Calculated properties

orthorhombic ZnSiN2(010) with a rhombohedral Sb(0001) overlayer by r2SCAN+rVV10 with HSE06 band edges (remark: this method failed a lab check: a barrier's change between two metals on one substrate) -> electron barrier 2.54 eV, hole barrier 2.34 eV
Sc6Zn2N (Fm-3m, cubic) by r²SCAN -> formation energy -0.65 eV/atom
cubic AlAs(110) deposited on perovskite YScO3(001) by r2SCAN+rVV10 with HSE06 band edges -> valence offset (film less substrate) 2.70 eV, conduction offset (film less substrate) -1.62 eV
CF-type monocalcium aluminate by HSE06 -> computed least direct gap 6.75 eV
rhombohedral BaSnF6(11-20) with a rhombohedral SrSn2As2(0001) overlayer by r2SCAN+rVV10 with HSE06 band edges (remark: this method failed a lab check: a barrier's change between two metals on one substrate) -> electron barrier 0.409 eV, hole barrier 7.34 eV
Au3Al electrode on amorphous ZrO2 by r2SCAN with HSE06 band edges (remark: a learned potential made the glass; doubtful) -> hole barrier 3.73 eV
cubic SrCl2(111) deposited on hexagonal WS2(0001), coincidence cell 2 by r2SCAN+rVV10 with HSE06 band edges -> valence offset (film less substrate) -2.79 eV, conduction offset (film less substrate) 2.36 eV
Ge2SiAs4 (I-4, tetragonal) by r²SCAN -> volume 22.9 Å³/atom
DyZrP2 (R-3m, rhombohedral) by r²SCAN (remark: 4f moments left out) -> magnetic moment 0.00 μB/atom
rhombohedral NaTlO2(10-14)/orthorhombic BaTiO3(010) interface by r2SCAN+rVV10 -> work of separation 0.859 J/m², shortest distance across 1.77 Å, interface dipole -1.42 eV
cubic NaBr(100) deposited on cubic GaSb(100), coincidence cell 2 by r2SCAN+rVV10 with HSE06 band edges -> valence offset (film less substrate) -3.43 eV, conduction offset (film less substrate) 1.29 eV
cubic TiN(100)/cubic Ca(100) interface by r2SCAN+rVV10 -> work of separation 0.901 J/m², shortest distance across 2.51 Å, contact potential -0.0454 eV
F-43m ZnSe(110) on Fm-3m Ba2MgWO6(100), fit 3 by r2SCAN+rVV10 -> work of separation 0.656 J/m², shortest distance across 1.88 Å, interface dipole 1.96 eV
Fm-3m SrO(100) on F-43m AlAs(100) by r2SCAN+rVV10 with HSE06 band edges -> valence offset (film less substrate) -2.69 eV, conduction offset (film less substrate) 0.106 eV
Rb3LiGe9 (P4, tetragonal) by r²SCAN -> volume 34.9 Å³/atom
orthorhombic AlGaN2(100) [wurtzite (11-20)] with an orthorhombic Pd3S(001) overlayer by r2SCAN+rVV10 with HSE06 band edges (remark: this method failed a lab check: a barrier's change between two metals on one substrate) -> electron barrier 2.34 eV, hole barrier 2.04 eV
Fm-3m LiF(100) on I4/mmm CaO2(001) by r2SCAN+rVV10 with HSE06 band edges -> valence offset (film less substrate) -3.05 eV, conduction offset (film less substrate) 3.69 eV
tetragonal SnO2(110)/rhombohedral SbI3(10-11) interface by r2SCAN+rVV10 -> work of separation 0.790 J/m², shortest distance across 2.07 Å, interface dipole 0.606 eV
Sc6CN2 (P-31m) by r²SCAN -> shear modulus 48 GPa, Young's modulus 124 GPa
I4/mmm PbF4(001) on Fm-3m LiF(100) by r2SCAN+rVV10 with HSE06 band edges -> valence offset (film less substrate) -2.13 eV, conduction offset (film less substrate) -10.2 eV
cubic Ir(100)/cubic ErSb(100) interface by r2SCAN+rVV10 -> work of separation 3.45 J/m², shortest distance across 2.63 Å, contact potential 1.58 eV
monoclinic Gd3BiO3(100)/cubic PbTe(110) interface by r2SCAN+rVV10 -> work of separation 0.731 J/m², shortest distance across 2.48 Å, interface dipole -0.839 eV
cubic PbTe(100) deposited on pyrochlore Gd2Ti2O7(100) by r2SCAN+rVV10 with HSE06 band edges (remark: 4f levels left out) -> valence offset (film less substrate) 2.55 eV, conduction offset (film less substrate) -1.55 eV
ScMn2SiC (Cmcm, orthorhombic) by r²SCAN -> largest atomic moment 1.57 μB, magnetisation 0.60 T, size of the spin polarisation at Fermi level 6 %, lead of parallel spins over the best other order 21 meV per magnetic atom